First-principles data

gaseous Ni(acac)2 (acac: acetylacetonate) was studied in ωB97M-V//PBE0-D3(BJ) (remark: spin-contaminated; a ground state's spin is unsure), where its energy of the triplet relative to the broken-symmetry singlet equals 3.9 kJ/mol.
gaseous WO2 was studied in r2SCAN-D4//PBE0-D3(BJ), where its energy of the triplet relative to the broken-symmetry singlet equals 12.0 kJ/mol.